Q: What does r²SCAN with semicore states give for an In atom (bonded to 5 O at 2.04 to 2.40 Å) in amorphous InGaZnO4 (cooled at 3 K/ps) (defect-free, quenched sample 4) (remark: such values missed their lab check, which had only other elements; a learned potential made the glass)?
A: The ¹¹⁵In NQCC (C_Q) is -203 MHz.